Simulation summary

Compound  Case  Theory  Remark  Molecular adsorption energy (negative if bound) [eV]
bare TiN(100)  (cyclopentadienyl)tris(dimethylamido)zirconium adsorbed on a full inhibitor layer of butanethiol (bound by BuSH → C4H9S* + ½ H2; 5.6 per nm²), 1.78 nm² cell  optB88-vdW//r²SCAN+rVV10  not checked against measurements; the reference layer relaxed to a lower form  -0.76
methylated a-SiO2 slab modeling SiOCH, bearing 2.8 Si-CH3 groups and 1.4 OH groups per nm²  H2 adsorbed on a full inhibitor layer of (dimethylamino)dimethyl(octyl)silane (bound by SiMe2(nOct)(NMe2) + H* → SiC10H23* + C2H7N; 0.7 per nm²), 1.45 nm² supercell  optB88-vdW//r²SCAN+rVV10  r2SCAN+rVV10 missed its lab check on layers' densities and losses; one patch of a glass that a learned potential made; the slab may have a lower form  -0.13
amorphous HfO2 with 6.7 × 10¹⁴ F atoms/cm²  HfCl4 adsorbed on a full inhibitor layer of aniline (bound by aniline → aniline*; 3.3 per nm²), 1.19 nm² supercell  rev-vdW-DF2//r²SCAN+rVV10  not checked against measurements; one patch of a glass that a learned potential made; the slab has a lower form  -0.45